crystal	space group	system	functional	remark	result
monoclinic ZrGe3Si2N8	C2	-	GGA-PBEsol	doubtful	harmonic mean of the directional hole effective masses 1.523 m_e
trigonal Ga2BAs3	P3m1	-1% biaxial strain in the (0001) plane	GGA-PBE	-	out-of-plane strain ε⊥ for the (0001) orientation 0.411 %